Calculated properties

Task: estimate the ωB97M-V/SMD//B3LYP-D4 with no outer waters result for [Mn(C3H3O4)(H2O)4]⁺(aq) (octahedral, sextet, ligand bound by 2 carboxyl O, protonated at carboxyl O; ligand, in any protonation state: malonate).
Answer: IAO partial charge of Mn 1.46 e, Knizia IAO charge on the malonate ligand -0.79 e, average IAO charge per water ligand 0.08 e, net atomic charge of the most positive H from IAO population analysis 0.438 e and spin population at the Mn center 4.80